{"compound": "NH3/Si(100)-(2×1) with NH2 and H on opposite ends of each dimer and every NH2 on the same side of the row", "system": "molecularly adsorbed at 0.85 per nm²", "method": "r2SCAN+rVV10", "Q_Bader(adsorbate), net [e]": 0.01, "vacuum energy level shift on adsorption [eV]": -0.13}
{"compound": "beta-Si3N4", "system": "Si-on-N antisite (Si_{N}), charge +1, C3 symmetry, atom: the defect's Si, with 1 N and 3 Si as neighbours", "method": "r2SCAN", "on-site IFC along the stiffest principal axis (rest of the lattice fixed) [eV/Å²]": 31.7, "second-largest eigenvalue of the single-atom Hessian (all other atoms frozen) [eV/Å²]": 31.7, "minimum principal value of the onsite force-constant tensor Φ_ii (all other atoms clamped) [eV/Å²]": 13.7}
{"compound": "Se/h-BN (one atom on a free-standing monolayer with a single N vacancy)", "system": "permeation TS, relaxed defect asymmetric about the sheet plane, one side designated upper", "method": "r2SCAN+rVV10", "calculated zone-center energy gap in a periodic sheet of 71 atoms [eV]": 1.85}
{"compound": "Si36N22C28H54 model of a-SiCN:H at 39 at% H", "system": "reaction Si-CH3 + H2S → Si-SH + CH4 of one molecule with one Si-CH3 bond, in the reacted structure, from one site chosen for its low-lying saddle point, scissile bond 1.87 Å, target Si with a first shell of 1 N and 3 C, leaving C with 3 H and 1 Si at 111°, 111° and 112° to the scissile bond", "method": "r2SCAN+rVV10", "remark": "the glass is a bond-switching model", "d(Si–S) between the attacked atom and the S from the molecule [Å]": 2.18}
{"compound": "non-crystalline SiO2 with 4.1 surface OH groups per square nanometer", "system": "reaction O-H* + HfCp(NMe2)3 → O-Hf(C5H5)(NMe2)2* + HNMe2 (HfCp(NMe2)3 = (cyclopentadienyl)tris(dimethylamido)hafnium) at a full inhibitor layer of 1,2,4-triazole (bound by triazole + OH* → C2H2N3* + H2O; 3.4 per nm²), supercell area of 1.45 nm²", "method": "optB88-vdW//r2SCAN+rVV10", "remark": "not checked against measurements; a spectator ligand has slipped on or left its metal; one patch of a glass that a learned potential made; the slab has a lower form", "ΔE_rxn (separated reactants → adsorbed products) [eV]": -0.08}
{"compound": "Hf5Sn4", "space_group": "P63/mcm", "system": "r2SCAN structure", "method": "HSE06 + Boltzmann transport with a constant mean free path", "remark": "the same calculation in r2SCAN missed its lab check; so anisotropic that a polycrystal's value can lie far from the mean", "ordinary R_H (B ∥ a, B → 0, 295 K) [×10⁻¹⁰ m³/C]": 3.23, "low-field ordinary Hall coefficient R_H at 295 K for B ∥ c [×10⁻¹⁰ m³/C]": 3.14, "orientationally averaged weak-field ordinary Hall coefficient at 295 K [×10⁻¹⁰ m³/C]": 3.20}
{"compound": "the Σ3 (44-5)/(-2-27)[1-10] asymmetric tilt grain boundary in bcc W", "method": "r2SCAN", "remark": "this method missed its lab check", "GB energy [J m-2]": 1.233, "excess volume divided by interface area, δV [Å]": 0.12}
{"compound": "gaseous ZnCl(OEt)", "system": "name: chloro(ethoxo)zinc", "method": "binary-encounter-Bethe (BEB) theory on Hartree-Fock orbitals with an ωB97M-V threshold", "remark": "not checked against measurements", "σ_max (total electron-impact ionization) [Å²]": 12.2, "position of the maximum in the electron ionisation cross-section [eV]": 82}
{"compound": "beta-WB", "space_group": "Cmcm", "system": "(001) top surface, current along [100], single crystal with fully diffuse surfaces", "method": "r2SCAN + a Boltzmann size-effect model", "remark": "not checked against measurements; its bulk resistivity comes from a calculation that missed its lab check", "line resistivity at 295 K (5 nm CD, aspect ratio 1) [uOhm cm]": 37.5, "line resistivity at 295 K (10 nm CD, aspect ratio 1) [uOhm cm]": 26.9, "line resistivity at 295 K (20 nm CD, aspect ratio 1) [uOhm cm]": 21.5}
{"compound": "4H-SiC", "space_group": "P63mc", "system": "interstitial Pt, net spin 1 μB at charge +1 and 0 μB at charge 0", "method": "HISS", "remark": "such values missed their lab check", "PL FWHM (0 K, electron capture, initial charge +1) [eV]": 0.44, "emission FWHM at 0 K for hole capture in charge state 0 [eV]": 0.33}
{"compound": "the gas-phase reaction HfCp2Cl2 + cyclo[OSiH2OSiH2OSiH2] → Hf(OSiH2OSiH2OSiH2Cl)Cp2Cl", "system": "second reactant: a molecular model of a siloxane ring of three Si; surface modeled: silica", "method": "ωB97M-V//ωB97X-D3(BJ)", "remark": "not checked against measurements", "enthalpy change of the reaction at 298 K [kJ/mol]": -11.1, "reaction free energy ΔG at 100 °C and 1 bar [kJ/mol]": 47.7, "reaction free energy ΔG at 200 °C and 1 bar [kJ/mol]": 65.0, "reaction free energy ΔG at 300 °C and 1 bar [kJ/mol]": 82.3, "reaction free energy ΔG at 400 °C and 1 bar [kJ/mol]": 99.7}
{"compound": "4-layer stack of BN in Ab Ca Bc Cb stacking", "system": "stacking order: bottom → top, anions: uppercase", "method": "LDA", "remark": "not checked against measurements", "lattice constant a (taken from the isolated layer and kept fixed) [Å]": 2.489, "potential step (top vacuum minus bottom vacuum) [mV]": -298.7, "2D electric polarization along the upward surface normal [pC/m]": -2.645}
{"compound": "non-crystalline InGaZnO4", "system": "Zn atom (bonded to 3 O and 1 H; to 4 O without the defect; 1.77 Å from the defect) at an O vacancy holding one H (charge +1; as H on metal; the missing O was bonded to 2 Ga and 1 Zn; nearest metals Ga at 1.8 Å, Zn at 2.0 Å, Ga at 2.8 Å, In at 2.9 Å and In at 3.4 Å)", "method": "HSE06 on r2SCAN geometries", "remark": "such values missed their lab check; a learned potential made the glass; includes a lasting rearrangement of the glass", "zinc-67 quadrupolar coupling C_Q [MHz]": -30.9}
{"compound": "the gas-phase dissociation WOF⁺ → WF + O⁺", "method": "ωB97M-V//ωB97X-D3(BJ)", "remark": "not checked against measurements", "ΔE_diss(0 K) [eV]": 12.63}
{"compound": "N2H4* + Br* → NH2NH* + HBr* on Mo(110) predosed to 3.6 Br per nm²", "system": "A = 1.12 nm²", "method": "r2SCAN+rVV10//rev-vdW-DF2", "remark": "the same calculation in rev-vdW-DF2 missed its lab check on clean surfaces' barriers; the clean surface's value is doubtful", "coverage-induced shift of the transition-state energy from its clean-surface value, both relative to the gas phase [eV]": 0.38}
{"compound": "Ne/h-BN (one atom on a free-standing monolayer with a single B vacancy)", "method": "RPBE-D3(0) on r2SCAN+rVV10 geometries", "remark": "r2SCAN+rVV10 missed its lab check on the few such cases measured", "E(physisorbed system) − E(clean surface) − E(free adsorbate) [eV]": -0.042}